Calculated properties

Sn2Mn2MgO5 (Cm) was studied in PBEsol (remark: not the ground state), where its d_avg (Mn site to first-shell neighbours) equals 2.053 Å.